| Formula | Space group | Case | Theory | Result | lab value |
|---|---|---|---|---|---|
| monoclinic SrNiSi$_{2}$O$_{6}$ | C2/c, no. 15 | - | r2SCAN+U | calculated density 4.32 g cm⁻³; E$_{compound}$ − E$_{competing}$ phases -2 meV atom⁻¹ | - |
| rutile VO2 | P42/mnm | - | r2SCAN+U | calculated density 4.67 g cm⁻³ | density 4.65 g/cm³ (tetragonal, theoretical density) |
| triclinic KNaMnSi$_{4}$O$_{10}$ | P-1, no. 2 | - | r2SCAN+U | calculated density 2.73 g cm⁻³; E$_{compound}$ − E$_{competing}$ phases -9 meV atom⁻¹ | density 2.71 g/cm³ (manaksite, calculated from X-ray cell) |
| tetragonal radium barium iodide Ra$_{2}$BaI$_{6}$ | I4/mmm, no. 139 | - | r2SCAN+rVV10 | calculated density 5.12 g cm⁻³; E$_{compound}$ − E$_{competing}$ phases 35 meV atom⁻¹; E$_{coh}$ 3.63 eV per atom | - |
| rhombohedral strontium gallium telluride SrGa$_{3}$Te$_{4}$ | R-3m, no. 166 | - | r2SCAN+rVV10 | calculated density 5.03 g cm⁻³; E$_{compound}$ − E$_{competing}$ phases 45 meV atom⁻¹; E$_{coh}$ 3.41 eV per atom | - |
| TiW2B4 | Immm | no spin | GGA-PBE | calculated density 11.29 g cm⁻³; E$_{coh}$ 7.39 eV per atom; DOS at the Fermi level 0.33 per eV per atom | - |
| rhombohedral manganese platinum fluoride MnPtF$_{6}$ | R-3, no. 148 | - | r²SCAN | calculated density 5.70 g cm⁻³; E$_{compound}$ − E$_{competing}$ phases -10 meV atom⁻¹; E$_{coh}$ 3.88 eV per atom | density 5.64 g/cm³ (LiSbF6 type, powder) |
| half-Heusler LiCdAs | F-43m, no. 216 | no spin | r²SCAN | calculated density 5.22 g cm⁻³; E$_{coh}$ 2.43 eV per atom | - |
| PICl6 | P1 | - | PBE+D3 | calculated density 2.36 g cm⁻³ | PICl6 (tetragonal, P-421m): density 2.53 g/cm³ (single crystal, X-ray density from lattice constants, X-ray diffraction) |
| monoclinic thallium chromium oxide Tl$_{4}$Cr$_{8}$O$_{25}$ | Cm, no. 8 | - | r2SCAN+U | calculated density 4.65 g cm⁻³; E$_{compound}$ − E$_{competing}$ phases 43 meV atom⁻¹ | - |
| TlYO2Br2 | P21/m | - | vdW-DF3-opt2 | calculated density 5.71 g cm⁻³; E$_{compound}$ − E$_{competing}$ phases 92 meV atom⁻¹ | - |
| anti-Ruddlesden-Popper Ca$_{4}$Sb$_{2}$O | I4/mmm, no. 139 | - | BEEF-vdW | calculated density 3.79 g cm⁻³ | - |